Computed values

TaBr5* → TaBr4* + Br* on Al3Ta(110), Al-terminated, 7.2 CH3 nm⁻² precoverage, A = 1.4 nm²
functional: r2SCAN+rVV10//rev-vdW-DF2
remark: the same calculation in rev-vdW-DF2 missed its lab check on clean surfaces' barriers; the layer has a lower arrangement that the search missed; the layer rearranges into a lower form than its reference; no saddle was found on the path; it binds differently on the clean surface
energy of the proposed path's top less that on the clean surface, both relative to the gas: 2.41 eV